formula & symmetry & case & functional & valence band maximum below the vacuum level [eV] \\
\hline
BaAl2S4 & I422 & (100) surface, 15.3 Å film & PBEsol+D3(BJ) & 6.15 \\
(100)-oriented eta-UO$_{3}$ surface & - & t$_{film}$ = 13.0 Å & HSE & 7.90 \\
(11$\bar{2}$0)-oriented PbLiRbCl$_{6}$ surface & P312 & t$_{film}$ = 9.9 Å & HSEsol & 7.57 \\
(11$\bar{2}$0)-oriented NiPt$_{2}$Ti$_{3}$Si$_{3}$ surface & P3m1 & t$_{film}$ = 8.1 Å & r2SCAN+rVV10 & 4.30 \\